Calculated properties

Formula & Symmetry & Functional & Distance between nearest niobium atoms [Å] & Shortest Nb–Sn bond length [Å] & Shortest Nb–In bond length [Å] \\
\hline
orthorhombic Nb$_{12}$InSn$_{3}$ & #47 & DFT-r2SCAN & 2.64 & 2.96 & 2.97 \\